Calculations on ZrIr2As2 in I4/mmm (on the lattice of ZrCo2As2) with MACE-MPA-0 (machine-learned potential) (remark: without LO-TO splitting) yield a top optical phonon of 426 cm⁻¹. With r²SCAN, we obtain for tetragonal In<sub>3</sub>SbAs<sub>2</sub> in No. 119 (remark: without LO-TO splitting) a top optical phonon of 206 cm⁻¹. With GGA-PBEsol, we obtain for monoclinic WAlO<sub>4</sub> in No. 12 (-1% equibiaxial strain in (010)) (remark: without LO-TO splitting) a top optical phonon of 896 cm⁻¹. With r²SCAN, we obtain for monoclinic In<sub>2</sub>Ti<sub>2</sub>O<sub>7</sub> in No. 12 (-3% equibiaxial strain in (001), other strain components zero) (remark: without LO-TO splitting) a top optical phonon of 945 cm⁻¹. Calculations on Zn7S5Te2 in R3m with GGA-PBEsol (remark: without LO-TO splitting) yield a top optical phonon of 333 cm⁻¹. With LDA, we obtain for GaCu3 in Pm-3m (remark: without LO-TO splitting) a top optical phonon of 244 cm⁻¹. With r²SCAN, we obtain for BaB2SiSe6 in P1 (remark: without LO-TO splitting) a top optical phonon of 625 cm⁻¹. Calculations on Pb3CdSe2Te2 in R3m with LDA (remark: without LO-TO splitting) yield a top optical phonon of 190 cm⁻¹.